| formula | case | functional | nuclear quadrupole coupling constant (NQCC) of gallium-69 [MHz] | spin density integrated over the atom's Voronoi cell [electrons] |
|---|---|---|---|---|
| wurtzite GaN | Ga-site Tc, charge +2, spin 1, about C3v symmetry, nucleus: Ga with 4 N at 1.92 to 2.04 Å, 3.21 Å from the atom with the most spin, mean of 3 alike | PBEsol on HSE06 geometries | 30.3 | 0.015 |